Calculated properties

[r2SCAN] Ge3La2Pd [Imm2]: nearest neighbours (Pd–Ge) = 2.46 Å, nearest neighbours (Ge–Ge) = 2.48 Å, nearest neighbours (La–Ge) = 3.22 Å, nearest neighbours (La–Pd) = 3.26 Å